trigonal Nb6InS8 (space group No. 143), neutral antisite In on the S sublattice (site 4 of 4), cell size N_atoms = 30; PBEsol; average DOS within approximately ±0.4 eV of the Fermi level 0.409 states/eV per atom
LiCuAg2Cl4 (space group I-42m); PBEsol; E_form -0.77 eV per atom